Calculated properties

crystal, space group, case, experiment, functional, result
PbTmBiS4, "Pnma, orthorhombic", -, -, r²SCAN+rVV10, enthalpy of formation -1.23 eV atom⁻¹
LuRuC, "P42/mmc, tetragonal", -, -, r²SCAN+rVV10, intraband plasma frequency maximised over crystal directions 5.50 eV; range of the plasma energy ħω_p over all directions (highest minus lowest) 2.04 eV
K2CoInH6, "Fm-3m, cubic", -, -, HSE06, computed direct band gap 1.55 eV
ReO2N, "Cmcm, orthorhombic", -, -, r²SCAN+rVV10, mean atomic volume 15.6 Å3/atom
YSbSe, "I4/mmm, tetragonal", -, -, GGA-PBEsol, D_calc 6.52 g/cm3; density of states at the Fermi energy 0.09 per eV per atom
LaN2, C2/c, -, -, r²SCAN, enthalpy of formation -1.02 eV atom⁻¹
Tm4Pt17Al3, P4/mmm, element: Al, -, r²SCAN, avg. screening shift (Al 2p3/2) 0.54 eV
SrZn2, "P6/mmm, hexagonal", -, -, r²SCAN, magnetic moment per atom 0.00 μB per atom
KReP2, "P63/mmc, hexagonal", -, -, "r²SCAN+rVV10 with independent particles and G0W0's gap, at long wavelengths", long-wavelength birefringence in the independent-particle approximation 0.881; independent-particle refractive index in the long-wavelength limit 3.51
spinel Y2CdS4, -, -, -, r²SCAN, me* 0.28 mₑ
CaYbNi2H4, P4/mmm, -, -, r²SCAN, D_calc 6.71 g/cm3; energy relative to competing phases 84 meV/atom; cohesion energy 3.30 eV atom⁻¹; density of states at the Fermi energy 0.56 per eV per atom
tin(IV) sulfide (SnS2), "C2/m, monoclinic", -, "SnS2 (CdI2 type (C6), P-3m1): smallest direct gap 2.88 eV (direct transition, optical absorption); SnS2 (CdI2 type, P-3m1): band gap 2.22 eV (single crystal, 300 K, indirect, allowed transitions, optical absorption); SnS2 (hexagonal, P-3m1): density 4.5 g/cm³", HSE06+D3, computed direct band gap 1.68 eV; computed E_gap with SO coupling 1.61 eV; D_calc 4.35 g/cm3; energy relative to competing phases 129 meV/atom